Computed values

Task: estimate the mBJ result for trigonal Cu₂ScGaO₄ (P3̄m1).
Answer: electron effective mass 0.57 m₀

Q: What does PBEsol give for a two-dimensional crystal of MoSSe (-1.5% uniaxial strain in its plane, at right angles to a shortest lattice vector) (remark: doubtful)?
A: The electron effective mass is 0.69 m₀.

Q: What does PBE give for triclinic Li₂BiAsF₁₂ (P1̄) (-0.8% biaxial strain in the (001) plane) (remark: doubtful)?
A: The electron effective mass is 2.02 m₀.

Q: What does LDA give for trigonal PbSnP₂ (P3m1) (remark: doubtful: the gap is so narrow that the bands may be inverted)?
A: The electron effective mass is 0.31 m₀.